Computed values

r2SCAN+rVV10 run on bare β-Si3N4(0001), surface N atom (bonded to 2 Si, and to Al of the adsorbate; 0.2 Å below the adsorbate-free surface's top heavy atom) beside intact adsorbed AlEt3, coverage 0.67 per nm² (remark: the surface is metastable, as it has a lower form; at best metastable, as a reacted form is lower) finished: minimum bond distance r_min(N–Si) = 1.66 Å, largest bond length d(N–Si) = 1.75 Å, N–Al bond length to the adsorbate = 1.86 Å